Calculated properties

We ran r2SCAN on Mn2Ni9W (P4/mmm) and found that its volume is 11.4 Å³ per atom.